Simulation summary

4H-SiC, Sc_Si–C_Si center, 4H structure, net charge 0, Cs-symmetric geometry by HSE06 at r2SCAN's lattice => smallest bond length r(C–C) in the defect center 1.412 Å